According to r2SCAN+U, tetragonal Cs$_{2}$MnF$_{5}$ in P4/mmm has a Cs 5p PDOS per atom integrated over occupied states of 6.0, an occupied Cs 5p band centre relative to the VBM of -6.51 eV, a Mn 3d PDOS per atom integrated over occupied states of 4.8, an occupied Mn 3d band centre relative to the VBM of -3.35 eV, a F 2p PDOS per atom integrated over occupied states of 5.7 and an occupied F 2p band centre relative to the VBM of -3.25 eV. According to DFT-r2SCAN, RhHf2N2 in I4/mmm has a V$_{zz}$(N) of 3.07 ×10²¹ V/m², a quadrupole asymmetry parameter for nitrogen of 0.00, an absolute value of eQV_zz/h at the nitrogen nucleus of 1.52 MHz and a maximum nitrogen nuclear quadrupole resonance (NQR) frequency of 1.14 MHz.